Computed values

amorphous SiO2 with 4.1 OH per nm², H2O adsorbed on a full inhibitor layer of HCOOH (bound by HCOOH + OH* → CHO2* + H2O; 4.1 per nm²), 1.45 nm² cell | rev-vdW-DF2//r2SCAN+rVV10 (remark: r2SCAN+rVV10 missed its lab check on layers' densities and losses; one patch of a glass that a learned potential made; the reference surface relaxed to a lower form; the slab has a lower form) | molecular adsorption energy (negative if bound) -0.51 eV
amorphous HfO₂ surface with an OH density of 6.7 nm⁻², phenylphosphonic acid adsorbed, 1.19 nm² supercell | rev-vdW-DF2//r2SCAN+rVV10 (remark: not checked against measurements; one patch of a glass that a learned potential made) | molecular adsorption energy (negative if bound) -1.86 eV
W(110) (clean surface), bis(ethylcyclopentadienyl)ruthenium adsorbed on a full inhibitor layer of aniline (bound by aniline → C6H6N* + ½ H2; 2.0 per nm²), 1.48 nm² supercell | rev-vdW-DF2//r2SCAN+rVV10 (remark: not checked against measurements) | molecular adsorption energy (negative if bound) -0.95 eV
amorphous Al₂O₃ surface with an OH density of 7.2 nm⁻², 1-hexene adsorbed, 1.11 nm² supercell | optB88-vdW//r2SCAN+rVV10 (remark: not checked against measurements; one patch of a glass that a learned potential made; the slab has a lower form) | molecular adsorption energy (negative if bound) -0.90 eV
amorphous Si₃N₄ surface with 4.3 NH₂ nm⁻² and 4.3 NH nm⁻², HfCl4 adsorbed on a full inhibitor layer of pivalic acid (bound by tBuCOOH + NH2* → C5H9O2* + NH3; 3.4 per nm²), less one molecule per cell,, 1.16 nm² supercell | r2SCAN+rVV10 (remark: not checked against measurements; one patch of a glass that a learned potential made; the slab has a lower form) | molecular adsorption energy (negative if bound) -1.39 eV
Ru(0001) (clean surface), tetrakis(dimethylamido)titanium adsorbed, 1.01 nm² supercell | r2SCAN+rVV10 (remark: crowded by its periodic images) | molecular adsorption energy (negative if bound) -3.74 eV
O-covered TiN(111) (1 ML O in the sites the next N layer would occupy), 1/3 of the O carrying H, tricarbonyl(trimethylenemethane)ruthenium adsorbed, 0.93 nm² supercell | r2SCAN+rVV10 (remark: not checked against measurements) | molecular adsorption energy (negative if bound) -0.73 eV
Mo(110) (clean surface), bis(ethylcyclopentadienyl)ruthenium adsorbed on a full inhibitor layer of butanal (bound by butanal → C4H7O* + ½ H2; 5.9 per nm²), less one molecule per cell,, 1.54 nm² supercell | rev-vdW-DF2//r2SCAN+rVV10 (remark: not checked against measurements) | molecular adsorption energy (negative if bound) -0.61 eV